1. initially clean β-Si3N4(10-10) with 3.0 N/nm² replaced by Cl (3 Cl per N), cell area 1.32 nm²: r²SCAN+rVV10 (remark: a rebuilt layer, which a real surface needn't reach; from a provisional projection; this coverage is unstable against its neighbours, or a lower structure was missed) mean ICOHP per Cl–Si bond, added Cl with 1 Si neighbours -7.97 eV, average covalent bond order ICOBI between Cl and Si for newly added Cl bonded to 1 Si 0.91
2. Si(111), with one H on each top Si atom, after adsorbing 5.2 HCl per nm², 1.15 nm² cell: r²SCAN+rVV10 (remark: a rebuilt layer, which a real surface needn't reach; from a provisional projection) mean ICOHP per Cl–Si bond, added Cl with 1 Si neighbours -7.15 eV, average covalent bond order ICOBI between Cl and Si for newly added Cl bonded to 1 Si 0.89